{"formula": "Ca2Ti2SnSiO10", "sg": "C2", "case": "+2.25% biaxial strain in the (010) plane, other dimensions held", "xc": "PBEsol", "strain energy [meV atom⁻¹]": 8.822, "average in-plane stress (tensile positive) [GPa]": 4.846}
{"formula": "AlN", "sg": "R3m", "case": "uniaxial strain ε = +0.8% along [0001]", "xc": "rSCAN", "strain energy [meV atom⁻¹]": 0.894, "tension-positive uniaxial stress [GPa]": 3.370}
{"formula": "alpha-SrSiO3", "sg": "C2/c", "case": "+1.6% biaxial strain in the (100) plane, other dimensions held", "xc": "PBEsol", "strain energy [meV atom⁻¹]": 4.375, "average in-plane stress (tensile positive) [GPa]": 2.849}
{"formula": "Tl2HgSiSe4", "sg": "I-42m", "case": "+1.5% equibiaxial strain in (100)", "xc": "PET-OMat-S (machine-learned potential)", "strain energy [meV atom⁻¹]": 1.970, "average in-plane stress (tensile positive) [GPa]": 0.716}
{"formula": "Na2PdH6", "sg": "Fm-3m", "case": "uniaxial strain ε = +2% along [001]", "xc": "PBEsol", "strain energy [meV atom⁻¹]": 0.460, "tension-positive uniaxial stress [GPa]": 0.711}
{"formula": "WO3", "sg": "P-42_1m", "case": "+1.5% (001) biaxial strain, out-of-plane dimension fixed", "xc": "PBEsol", "strain energy [meV atom⁻¹]": 6.913, "average in-plane stress (tensile positive) [GPa]": 4.980}
{"formula": "zinc blende GaSb", "case": "+1.2% equibiaxial strain in (111)", "xc": "r2SCAN+rVV10", "strain energy [meV atom⁻¹]": 3.033, "average in-plane stress (tensile positive) [GPa]": 1.391}
{"formula": "wolframite-type GaTaO4", "sg": "P2/c", "case": "+1.2% equibiaxial strain in (001)", "xc": "r2SCAN", "strain energy [meV atom⁻¹]": 3.518, "average in-plane stress (tensile positive) [GPa]": 4.337}
{"formula": "InGaAl2N4", "sg": "R-3m", "case": "+2% biaxial strain in the (0001) plane", "xc": "PBEsol", "strain energy [meV atom⁻¹]": 12.88, "average in-plane stress (tensile positive) [GPa]": 10.44}
{"formula": "ScSnIO6", "sg": "P312", "case": "-1.2% biaxial strain in the (0001) plane", "xc": "PBEsol", "strain energy [meV atom⁻¹]": 2.990, "average in-plane stress (tensile positive) [GPa]": -2.848}
{"formula": "CdZn3S4", "sg": "Amm2", "case": "+0.8% equibiaxial strain in (001)", "xc": "PBEsol", "strain energy [meV atom⁻¹]": 0.631, "average in-plane stress (tensile positive) [GPa]": 0.612}
{"formula": "TaNbAsP", "sg": "Pmm2", "case": "-1% equibiaxial strain in (001)", "xc": "SevenNet-l3i5 (machine-learned potential)", "strain energy [meV atom⁻¹]": 3.267, "average in-plane stress (tensile positive) [GPa]": -3.070}
{"formula": "GeSi5", "sg": "P3m1", "case": "-2.25% (0001) biaxial strain, out-of-plane dimension fixed", "xc": "LDA", "strain energy [meV atom⁻¹]": 15.92, "average in-plane stress (tensile positive) [GPa]": -5.874}
{"formula": "CsKLi2ZrSe4", "sg": "P2", "case": "uniaxially strained by -3% along [100], zero transverse strain", "xc": "PBEsol", "strain energy [meV atom⁻¹]": 3.259, "tension-positive uniaxial stress [GPa]": -1.217}
{"formula": "alpha-ZnP2", "case": "uniaxial strain ε = -2.25% along [001]", "xc": "r2SCAN", "strain energy [meV atom⁻¹]": 3.370, "tension-positive uniaxial stress [GPa]": -2.415}
{"formula": "InGaPAs", "sg": "R3m", "case": "-4.5% biaxial strain in the (0001) plane, other dimensions held", "xc": "r2SCAN", "strain energy [meV atom⁻¹]": 56.88, "average in-plane stress (tensile positive) [GPa]": -9.207}
{"formula": "CuAlS2", "sg": "P63/mmc", "case": "+2.4% uniaxial strain along [11-20]", "xc": "PBEsol", "strain energy [meV atom⁻¹]": 2.966, "tension-positive uniaxial stress [GPa]": 2.219}
{"formula": "Ga2Al3P4As", "sg": "Imm2", "case": "+1.2% equibiaxial strain in (010)", "xc": "r2SCAN", "strain energy [meV atom⁻¹]": 3.456, "average in-plane stress (tensile positive) [GPa]": 2.182}
{"formula": "β-Al2TiO5", "case": "uniaxial strain ε = -1% along [001]", "xc": "PBEsol", "strain energy [meV atom⁻¹]": 0.774, "tension-positive uniaxial stress [GPa]": -2.470}
{"formula": "SrIn2I4", "sg": "C2/m", "case": "-1.6% biaxial strain in the (010) plane", "xc": "rVV10", "strain energy [meV atom⁻¹]": 1.510, "average in-plane stress (tensile positive) [GPa]": -0.369}
{"formula": "Cd2Zn2S3Se", "sg": "Cmm2", "case": "uniaxial strain ε = +3.6% along [010]", "xc": "WC", "strain energy [meV atom⁻¹]": 5.621, "tension-positive uniaxial stress [GPa]": 2.235}
{"formula": "Hf2S3Se", "sg": "Pm", "case": "-1.5% biaxial strain in the (100) plane", "xc": "r2SCAN+D3(BJ)", "strain energy [meV atom⁻¹]": 5.639, "average in-plane stress (tensile positive) [GPa]": -2.670}
{"formula": "LiY2AuO2Te2", "sg": "P-4m2", "case": "uniaxial strain ε = +0.8% along [100]", "xc": "PBEsol", "strain energy [meV atom⁻¹]": 0.436, "tension-positive uniaxial stress [GPa]": 0.908}
{"formula": "CdHg5S4Te2", "sg": "P3m1", "case": "+1% uniaxial strain along [11-20]", "xc": "HISS", "strain energy [meV atom⁻¹]": 0.172, "tension-positive uniaxial stress [GPa]": 0.466}